DFT results

cubic barium fluoride (space group Fm-3m), initial structure: fluorite / DFT-HSE06 (remark: doubtful: it includes the strain energy of another functional's geometry) / formation energy per atom: -4.04 eV atom⁻¹ [experiment: formation enthalpy = -4.147 eV/atom (single crystal, 298 K)]
Ru3Mo (space group I4/mmm) / r2SCAN+SOC / volume per atom: 14.0 Å^3/atom
laitakarite (Bi4Se3) (space group R-3m) / vdW-DF3-opt1 / minimum optical phonon frequency ω_min at the Γ point (imaginary modes negative): 28.07 cm-1
Al2ScN3 (space group P3m1), 8 GPa / DFT-HSE06 / calculated VBM–CBM gap: 4.17 eV
IrMoV2 (space group P4/mmm) / DFT-PBEsol / minimum optical phonon frequency ω_min at the Γ point (imaginary modes negative): 102.3 cm-1
HgBaRbSb (space group F-43m) / vdW-DF3-opt2 / calculated minimum direct energy gap: 1.125 eV
TiS3 (titanium trisulfide) (space group Cmcm), +1.5% equibiaxial strain in (010), other strain components zero / GFN1-xTB (tight binding) (remark: doubtful: it relaxed to a cell whose proportions differ from the given one's by over 8%) / minimum optical phonon frequency ω_min at the Γ point (imaginary modes negative): 97.76 cm-1
CrTi2N (space group P-3m1) / DFT-PBEsol / calculated VBM–CBM gap: 0.00 eV